Calculated properties

Mg2STe (space group P3m1), +1.5% biaxial strain in the (0001) plane by HSE06 → lowest zone-center optical phonon frequency (negative if imaginary) 68.79 cm^-1
La3Y3InGa2Ge3 (space group C2), +3% biaxial strain in the (001) plane, other dimensions held by r2SCAN → lowest zone-center optical phonon frequency (negative if imaginary) 63.69 cm^-1
OsBiSb (space group Pmn21) by PET-OMat-S+D3(BJ) (machine-learned potential) → lowest zone-center optical phonon frequency (negative if imaginary) 64.92 cm^-1, lattice thermal conductivity (κ_xx + κ_yy + κ_zz)/3 at 300 K 14.71 W/m·K, orientation-averaged phonon thermal conductivity at 300 K for isotopically pure material 14.84 W/m·K
Ag3AuTeSe (space group R3, #146), -0.8% biaxial strain in the (0001) plane by PET-MAD-S 1.6 (machine-learned potential) → lowest zone-center optical phonon frequency (negative if imaginary) 45.62 cm^-1
Mn2Fe3 (space group Fmmm, #69), at 12 GPa by MEAM (force field) → lowest zone-center optical phonon frequency (negative if imaginary) 64.58 cm^-1
InGaAl4P2As4 (space group Cm, #8), +3% biaxial strain in the (100) plane by r2SCAN → lowest zone-center optical phonon frequency (negative if imaginary) 73.40 cm^-1, one-third of the trace of the high-frequency dielectric tensor 9.079, mean long-wavelength refractive index 3.013
L12-ordered CoPt3, -1.5% biaxial strain in the (001) plane by PET-OMat-S (machine-learned potential) → lowest zone-center optical phonon frequency (negative if imaginary) 100.8 cm^-1
D022 VNi3 (space group I4/mmm, #139) by PET-OMAD-S (machine-learned potential) → lowest zone-center optical phonon frequency (negative if imaginary) 211.9 cm^-1
MgZrIrRh (space group F-43m) by PBEsol → lowest zone-center optical phonon frequency (negative if imaginary) 155.0 cm^-1, total EPC strength λ 0.070, electron MFP at 300 K 36.99 nm
TlCdRhF6 (space group P312, #149) by r2SCAN → lowest zone-center optical phonon frequency (negative if imaginary) 46.73 cm^-1
BaMgCu2Si2 (space group P-3m1, #164) by MACE-MPA-0 (machine-learned potential) → lowest zone-center optical phonon frequency (negative if imaginary) 80.43 cm^-1
ScRh3B2 (space group P6/mmm, #191) by r2SCAN → lowest zone-center optical phonon frequency (negative if imaginary) -25.23 cm^-1